Computed values

- tetragonal CaGa4Y (I-4m2, No. 119): DFT-r2SCAN mean imaginary dielectric constant ε₂ due to interband transitions at wavelengths of 800 to 2500 nm 16
- CaPd7Sb2 (I4/mmm): DFT-r2SCAN mean imaginary dielectric constant ε₂ due to interband transitions at wavelengths of 800 to 2500 nm 34
- tetragonal As3La2Pt4Sb (P-4m2, No. 115): DFT-r2SCAN mean imaginary dielectric constant ε₂ due to interband transitions at wavelengths of 800 to 2500 nm 32
- La2RhPt9 (Cmmm): DFT-r2SCAN mean imaginary dielectric constant ε₂ due to interband transitions at wavelengths of 800 to 2500 nm 48
- orthorhombic CSnZr3 (Cmcm, No. 63): DFT-r2SCAN mean imaginary dielectric constant ε₂ due to interband transitions at wavelengths of 800 to 2500 nm 22
- hexagonal ILa5Sn3 (P6_3/mcm, No. 193): DFT-r2SCAN mean imaginary dielectric constant ε₂ due to interband transitions at wavelengths of 800 to 2500 nm 21
- Pd6S (P-31c): DFT-r2SCAN mean imaginary dielectric constant ε₂ due to interband transitions at wavelengths of 800 to 2500 nm 43
- rhombohedral RuSeTh2 (R-3m, No. 166): r2SCAN+rVV10 mean imaginary dielectric constant ε₂ due to interband transitions at wavelengths of 800 to 2500 nm 22
- orthorhombic Al4Rh2Zr5 (Pbam, No. 55): DFT-r2SCAN mean imaginary dielectric constant ε₂ due to interband transitions at wavelengths of 800 to 2500 nm 45
- orthorhombic B4MoRh2 (Immm, No. 71): DFT-r2SCAN mean imaginary dielectric constant ε₂ due to interband transitions at wavelengths of 800 to 2500 nm 29
- Sc3Ru3GaGe2 (P-62m): DFT-r2SCAN mean imaginary dielectric constant ε₂ due to interband transitions at wavelengths of 800 to 2500 nm 21
- Ti2N2F (I4/mmm): DFT-r2SCAN mean imaginary dielectric constant ε₂ due to interband transitions at wavelengths of 800 to 2500 nm 3.9
- LaMg2Si2 (I4/mmm): DFT-r2SCAN mean imaginary dielectric constant ε₂ due to interband transitions at wavelengths of 800 to 2500 nm 18
- SrBi3 (C2/m): r2SCAN+rVV10 mean imaginary dielectric constant ε₂ due to interband transitions at wavelengths of 800 to 2500 nm 22
- orthorhombic Fe3Ti (Cmcm, No. 63): DFT-r2SCAN mean imaginary dielectric constant ε₂ due to interband transitions at wavelengths of 800 to 2500 nm 29
- LaPd6Ge4 (P-6m2): DFT-r2SCAN mean imaginary dielectric constant ε₂ due to interband transitions at wavelengths of 800 to 2500 nm 39
- La2Pd6Sn (P-3m1): DFT-r2SCAN mean imaginary dielectric constant ε₂ due to interband transitions at wavelengths of 800 to 2500 nm 28
- orthorhombic CoMoW (Fddd, No. 70): DFT-r2SCAN mean imaginary dielectric constant ε₂ due to interband transitions at wavelengths of 800 to 2500 nm 56
- trigonal Hf2N (P-3m1, No. 164): DFT-r2SCAN mean imaginary dielectric constant ε₂ due to interband transitions at wavelengths of 800 to 2500 nm 17
- PuRh3 (Pm-3m): DFT-r2SCAN mean imaginary dielectric constant ε₂ due to interband transitions at wavelengths of 800 to 2500 nm 40
- trigonal InPt2S3 (P-3m1, No. 164): DFT-r2SCAN mean imaginary dielectric constant ε₂ due to interband transitions at wavelengths of 800 to 2500 nm 29
- orthorhombic Hf2PtRu (Cmcm, No. 63): DFT-r2SCAN mean imaginary dielectric constant ε₂ due to interband transitions at wavelengths of 800 to 2500 nm 27
- Pd8AuP2 (C2/m): DFT-r2SCAN mean imaginary dielectric constant ε₂ due to interband transitions at wavelengths of 800 to 2500 nm 37
- Sc2VRu3 (Cmmm): DFT-r2SCAN mean imaginary dielectric constant ε₂ due to interband transitions at wavelengths of 800 to 2500 nm 22
- monoclinic P3Rh3Sr (C2/m, No. 12): DFT-r2SCAN mean imaginary dielectric constant ε₂ due to interband transitions at wavelengths of 800 to 2500 nm 29
- orthorhombic CuNi2Pt (Cmmm, No. 65): DFT-r2SCAN mean imaginary dielectric constant ε₂ due to interband transitions at wavelengths of 800 to 2500 nm 43
- tetragonal Au2InTi2 (P4/mbm, No. 127): DFT-r2SCAN mean imaginary dielectric constant ε₂ due to interband transitions at wavelengths of 800 to 2500 nm 41
- Sc2HfGa6 (P6/mmm): DFT-r2SCAN mean imaginary dielectric constant ε₂ due to interband transitions at wavelengths of 800 to 2500 nm 30
- tetragonal GaLa2NY (P4/mmm, No. 123): DFT-r2SCAN mean imaginary dielectric constant ε₂ due to interband transitions at wavelengths of 800 to 2500 nm 22
- monoclinic NbPd8Ta2 (C2/m, No. 12): DFT-r2SCAN mean imaginary dielectric constant ε₂ due to interband transitions at wavelengths of 800 to 2500 nm 39
- orthorhombic Cu3ScSi2 (Immm, No. 71): DFT-r2SCAN mean imaginary dielectric constant ε₂ due to interband transitions at wavelengths of 800 to 2500 nm 26
- Mg2Pt3Zn2 (C2/m): DFT-r2SCAN mean imaginary dielectric constant ε₂ due to interband transitions at wavelengths of 800 to 2500 nm 42